Calculated properties

crystal  space group  theory  wire-grid PER at 193 nm [dB]  wire-grid transmission for the passed polarisation at 193 nm [%]
tricobalt boride  No. 62  Meep, on r2SCAN  19.5  28